Task: estimate the SevenNet-0 (machine-learned potential) result for orthorhombic Sc2PCl (Fmmm) (remark: doubtful: it relaxed to a cell whose proportions differ from the given one's by over 8%).
Answer: ΔEf -1.22 eV atom⁻¹

Q: What does PET-OMAD-S (machine-learned potential) give for rock-salt VC (remark: without LO-TO splitting)?
A: The highest phonon wavenumber at q = 0 (without LO–TO splitting) is 570 cm⁻¹.